DFT results

a-Al2O3 with an OH site density of 7.2 sites/nm², reaction C2H5O* + H2 → EtOH + H* at a full inhibitor layer of ethanol (bound by EtOH + OH* → C2H5O* + H2O; 5.4 per nm²), 10 Pa gas pressure, 1.11 nm² cell; transition-state theory on r²SCAN+rVV10 (remark: this method missed its lab check on layers' densities and losses; one patch of a glass that a learned potential made; the reference surface relaxed to a lower form; the slab has a lower form); log10 of the rate coefficient for desorption of the gaseous product in s⁻¹ at 250 °C 11.4; log10 of the fraction of impinging molecules that react at 250 °C -18.2
a-SiO2 with an OH site density of 4.1 sites/nm², reaction O-H* + HBpin → O-B(pin)* + H2 (HBpin = pinacolborane), 10 Pa gas pressure, 1.45 nm² cell; transition-state theory on optB88-vdW//r²SCAN+rVV10 (remark: not checked against measurements; one patch of a glass that a learned potential made; the slab has a lower form); log10 of the rate coefficient for desorption of the gaseous product in s⁻¹ at 250 °C 12.8
amorphous Si3N4 with 4.3 NH2 and 4.3 NH per nm², reaction N-H* + HfCl4 → N-HfCl3* + HCl at a full inhibitor layer of 2,2,6,6-tetramethyl-3,5-heptanedione (enol) (bound by Hthd + NH2* → C11H19O2* + NH3; 1.7 per nm²), less one molecule per cell,, 1.16 nm² cell, gas at 10 Pa; transition-state theory on r²SCAN+rVV10 (remark: not checked against measurements; its edge-sharing tetrahedra may be unusually reactive; one patch of a glass that a learned potential made; the reference layer relaxed to a lower form; the slab has a lower form; with estimated vibrations); log10 of the rate coefficient for desorption of the gaseous product in s⁻¹ at 250 °C 12.2; log10 of the fraction of impinging molecules that react at 250 °C 0.0
bare (111) face of platinum, reaction [C5H6O2]H* + Hf(NMe2)4 → [C5H6O2]Hf(NMe2)3* + HNMe2 (Hf(NMe2)4 = tetrakis(dimethylamido)hafnium) at a full inhibitor layer of acetylacetone (enol) (bound by Hacac → C5H7O2* + ½ H2; 2.4 per nm²), 10 Pa gas pressure, 1.67 nm² cell; transition-state theory on r²SCAN+rVV10 (remark: not checked against measurements; with estimated vibrations); log10 of the rate coefficient for desorption of the gaseous product in s⁻¹ at 250 °C 10.0; log10 of the fraction of impinging molecules that react at 250 °C -2.5
H–Si(110) (every top-layer Si singly H-terminated), reaction Si-H* + SiH4 → Si-SiH3* + H2, 10 Pa gas pressure, 1.25 nm² cell; transition-state theory on HSE06-D3(BJ)//r²SCAN+rVV10 (remark: not checked against measurements); log10 of the rate coefficient for desorption of the gaseous product in s⁻¹ at 250 °C 11.7
pristine (100) surface of TiN, reaction C6H6N* + H2 → aniline + H* at a full inhibitor layer of aniline (bound by aniline → C6H6N* + ½ H2; 4.5 per nm²), 10 Pa gas pressure, 1.78 nm² cell; transition-state theory on r²SCAN+rVV10 (remark: this method missed its lab check on layers' densities and losses); log10 of the rate coefficient for desorption of the gaseous product in s⁻¹ at 250 °C 3.4; log10 of the fraction of impinging molecules that react at 250 °C -13.7
Si0.5Ge0.5(100)-(2×1) with the dangling bond of each dimer atom saturated by one H, reaction Ge-H* + Ge2H6 → Ge-GeH2(GeH3)* + H2, 10 Pa gas pressure, 1.22 nm² cell; transition-state theory on HSE06-D3(BJ)//r²SCAN+rVV10 (remark: not checked against measurements; one random arrangement of the alloy); log10 of the rate coefficient for desorption of the gaseous product in s⁻¹ at 250 °C 12.3
amorphous TiO2 with 4.1 OH per nm², reaction O-H* + Ru(EtCp)2 → O-Ru(EtCp)* + EtCpH (Ru(EtCp)2 = bis(ethylcyclopentadienyl)ruthenium) at a full inhibitor layer of trimethoxy(propyl)silane (bound by Si(nPr)(OMe)3 + H* → SiC5H13O2* + CH4O; 2.0 per nm²), less one molecule per cell,, 1.46 nm² cell, gas at 10 Pa; transition-state theory on r²SCAN+rVV10 (remark: not checked against measurements; one patch of a glass that a learned potential made; with estimated vibrations); log10 of the rate coefficient for desorption of the gaseous product in s⁻¹ at 250 °C 2.5; base-10 logarithm of the per-site forward rate in s⁻¹ at 250 °C, assuming no reverse reaction -9.8
hydroxylated (-111) surface of monoclinic ZrO2, with 4.5 bridging OH groups per nm², reaction C6H6N* + H2O → aniline + OH* at a full inhibitor layer of aniline (bound by aniline + OH* → C6H6N* + H2O; 2.3 per nm²), 10 Pa gas pressure, 1.33 nm² cell; transition-state theory on r²SCAN+rVV10 (remark: this method missed its lab check on layers' densities and losses); log10 of the rate coefficient for desorption of the gaseous product in s⁻¹ at 250 °C 7.5; log10 of the fraction of impinging molecules that react at 250 °C -0.2
bare C54-phase TiSi2(001), reaction [C2H3O2]* + Ru(tmm)(CO)3 → [C2H3O2]Ru(tmm)(CO)2* + CO (Ru(tmm)(CO)3 = tricarbonyl(trimethylenemethane)ruthenium) at a full inhibitor layer of acetic acid (bound by AcOH → C2H3O2* + H*; 3.2 per nm²), 10 Pa gas pressure, 1.57 nm² cell; transition-state theory on r²SCAN+rVV10 (remark: not checked against measurements; the slab has a lower form; with estimated vibrations); log10 of the rate coefficient for desorption of the gaseous product in s⁻¹ at 250 °C 5.5; log10 of the fraction of impinging molecules that react at 250 °C -17.8
a-HfO2 with an OH site density of 6.7 sites/nm², reaction C6H5S* + H* → PhSH at a full inhibitor layer of benzenethiol (bound by PhSH + OH* → C6H5S* + H2O; 4.2 per nm²), 1.19 nm² periodic slab model; transition-state theory on r²SCAN+rVV10 (remark: this method missed its lab check on layers' densities and losses; one patch of a glass that a learned potential made); log10 of the rate coefficient for desorption of the gaseous product in s⁻¹ at 250 °C 7.3
H-terminated Ge(100)-(2×1), one H per surface dimer atom, reaction Ge-H* + SiH3Cl → Ge-Cl* + SiH4, 10 Pa gas pressure, 1.28 nm² cell; transition-state theory on HSE06-D3(BJ)//r²SCAN+rVV10 (remark: not checked against measurements); log10 of the rate coefficient for desorption of the gaseous product in s⁻¹ at 250 °C 12.7